Computed values

[optPBE-vdW] A15 Nb3Pb (Pm-3n): D(E) averaged from about 0.4 eV below to about 0.4 eV above E_F = 1.190 states/eV per atom
[HSE] Ti2Si3C5 (Imm2, No. 44): computed largest eigenvalue gap in the neighborhood of the Fermi level = 1.589 eV, computed E_gap (HOMO-LUMO) = 1.589 eV
[TASK] LaY2Lu3N6 (C2/m, No. 12): hole effective mass (harmonic mean over directions) = 0.402 mₑ
[PET-MAD-S 1.6 (machine-learned potential)] CdSn4Se5 (I4/m), (100) surface, 4.7 Å film: E_surf = 0.3 J m-2
[GW (G₀W₀@r2SCAN)] Ag2CdSiS2Se2 (C2, No. 5), substitutional tellurium impurity at the selenium site, 1 in 8: computed largest eigenvalue gap in the neighborhood of the Fermi level = 1.515 eV, computed E_gap (HOMO-LUMO) = 1.515 eV
[GGA-PBEsol] Mg2ZnGa9 (P4/mmm), Sn substituting for Ga (site 3 of 4), 1 in 18: substitutional energy = 0.2 eV
[HSE] AgGaO2(100) (Pna21, No. 33), 8.2 Å film: E_vac − E_CBM = 4.6 eV
[MACE-MPA-0 (machine-learned potential)] Mn2GaGe (I4mm): bulk modulus B_0 = 105 GPa
[r2SCAN+D4] LaAu5 (P6/mmm, No. 191): D(E) averaged from about 0.4 eV below to about 0.4 eV above E_F = 0.513 states/eV per atom
[HSE] Bi4P4TeS3 (Pm, No. 6) (remark: doubtful: it includes the strain energy of another functional's geometry): formation enthalpy = 0.0 eV atom⁻¹
[AM05] Ti5Ge3 (P63/mcm, No. 193), substitutional lead impurity at the germanium site, 1 in 12: D(E) averaged from about 0.4 eV below to about 0.4 eV above E_F = 0.783 states/eV per atom
[DFT-LDA] LiOsCl6 (C2/m, No. 12), neutral antisite lithium on the osmium sublattice, 32-atom cell, from the pure elements (remark: doubtful: it includes the strain energy of another functional's geometry): E_form = 1.2 eV
[DFT-LDA] WMoSeTe3 (Pm): D(E) averaged from about 0.4 eV below to about 0.4 eV above E_F = 0.322 states/eV per atom
[SOGGA11] TiCoSi (P-62m, No. 189), substitutional cadmium impurity at the silicon site (next to 3 Co and 6 Ti), 1 in 9 (remark: doubtful: the average over energy may be far from the value at the Fermi level itself, and can even change the other way): D(E) averaged from about 0.4 eV below to about 0.4 eV above E_F = 0.739 states/eV per atom
[r²SCAN] α-LiBi, substitutional germanium impurity at the bismuth site, 1 in 16: average distance from the impurity site to the 12 nearest atoms = 3.104 Å, per-atom volume change ΔV/V_0 = -1.661 %
[HSE] V2Fe(11-20) (P-3m1, No. 164), 8.1 Å film: D(E) averaged from about 0.2 eV below to about 0.2 eV above E_F = 0.517 states/eV per atom